Simulation summary

According to r²SCAN, Y3CHSe2 (space group R3m, rhombohedral) has a net spin moment of 0.00 μB/atom. According to PBEsol+DMFT at 600 K, FeVWO7 (space group R3) (double counting: following, kelvin: 600) has a relative DMFT spectral weight of the magnetic ions at the poorer gap edge (taken as 0 for no gap or a gap set by a wide band) of 1 %. According to r²SCAN, Nb3NiS6 (space group P6322, hexagonal) has a formation energy of -1.19 eV per atom. According to r2SCAN+rVV10, MoNbSr2O6 (space group I4/m, tetragonal) has a net spin moment of 0.00 μB/atom. At the HSE06 with spin-orbit coupling level, Rb2CuAuCl6 (space group I4/mmm) shows a HSE06 lowest direct band gap minus fundamental band gap, both including spin–orbit coupling of 0.06 eV. At the r2SCAN+rVV10 level, BiCaO2Br (space group P21/m, monoclinic) shows a mass density of 5.80 g/cm3, a formation energy ΔE_cp relative to the most competing phases of 5 meV/atom and a cohesive energy E_c of 4.55 eV per atom. At the r²SCAN level, Mn2SiP3 (space group Imm2, orthorhombic) shows a cell volume per atom of 19.6 A^3/atom. According to r²SCAN, SrBi2O6 (space group P-31m) has a bulk modulus of 83 GPa. At the r2SCAN+U level, Fe4CoLiO8 (space group Cm, monoclinic) shows a net spin moment of 1.00 μB/atom. According to r²SCAN, Pa2CuO6 (space group Cmce, orthorhombic) (metal: Li, role: cathode) has a V_avg (vs. Li, lower cutoff 1.5 V) of 2.70 V, a lithium storage capacity with a lower cutoff voltage of 1.5 V of 86 mAh/g and a volume expansion on discharge to 1.5 V vs. Li metal of 17 %. According to HSE, Be2CaP2 (space group P-3m1, trigonal) has a computed lowest direct bandgap of 2.16 eV and a mass density of 2.50 g/cm3. At the HSE level, Tc2LaNaO6 (space group R32, rhombohedral) shows a cell volume per atom of 11.8 A^3/atom. At the r²SCAN level, FeMn3Th2 (space group C2, monoclinic) shows a cell volume per atom of 19.6 A^3/atom. According to r²SCAN, TlZn2CuPd6 (space group P4/nmm, tetragonal) has a formation energy of -0.39 eV per atom. According to r2SCAN+rVV10, LuCsS2 (space group R-3m, rhombohedral) has a mass density of 5.66 g/cm3 and a cohesive energy E_c of 5.00 eV per atom. At the r2SCAN+rVV10 level, Sb2O5 (space group C2/c) shows a computed energy band gap of 1.40 eV. Experimentally, Sb2O5 (phase not stated) has a band gap of 3.0 eV (anodic passive film on the metal). At the PBEsol+U+V level, HfCoF6 (space group P-1, triclinic) shows a d character of the VBM (PBEsol+U+V) of 49 %, an average U value from linear response theory of 7.71 eV and a mean extended Hubbard parameter V for metal–ligand pairs (linear response) of 1.17 eV. At the GGA-PBEsol level, VO2 (space group P21/c) shows a frontier d-band width W of 2.52 eV, a t_max (frontier d bands) of 0.319 eV, a dimensionality of the strong-hopping network of 3 and an on-site energy spread within the frontier d manifold of 0.58 eV. At the r2SCAN+rVV10 level, Be3Eu3Si2As (space group P-6m2, hexagonal) shows a maximum local magnetic moment of 6.82 μB, a μ_0M_s of 1.47 T, an absolute spin polarisation at the Fermi level of 90 % and an energy of the lowest non-ferromagnetic order relative to the ferromagnetic state of 28 meV per magnetic atom. According to r2SCAN+D3, LaBaO2Br (space group I41/amd, tetragonal) has a cell volume per atom of 24.1 A^3/atom. According to r²SCAN, MgAgAs-type PbAuY has a net spin moment of 0.00 μB/atom. According to HSE, PbBiO2I (space group P4/nmm) has a cell volume per atom of 25.0 A^3/atom. At the DD-r2SCANH with spin-orbit coupling level, YLiSe2 (space group R-3m, rhombohedral) shows an energy by which the lowest direct gap exceeds the band gap with the DD-r2SCANH functional of 1.28 eV. According to r²SCAN, AlZnNi2 (space group P-3m1, trigonal) has a shear modulus of elasticity of 55 GPa and an E-modulus of 150 GPa.